Calculated properties

SCAN+rVV10 predicts that MoNiRu [P-6m2] (on the lattice of MoNiCu) has a net moment of 0.06 μB/atom.
GGA-PBEsol gives CoAlCa2O5 [P1] (remark: not the ground state) a net moment of 0.33 μB/atom.
r2SCAN+rVV10 gives InMn [P4/mmm] a net moment of 1.86 μB/atom.
rMS-RPBEl predicts that HfNi5 [F-43m] has a net moment of 0.23 μB/atom.